At the r2SCAN level, the fcc Ir Σ9 (221)[1-10] symmetrical tilt grain boundary containing Co (solute in place of Ir, solute density per area 1.13 nm⁻²) shows a d<sub>min</sub>(Co-Ir) of 2.65 Å, a net Bader charge of the Co solute atom of 0.65 e, a segregation-induced normal expansion of the grain boundary, relative to the undecorated boundary of -0.01 Å and a m_Co, magnetic moment of the Co solute of 2.05 μ_B.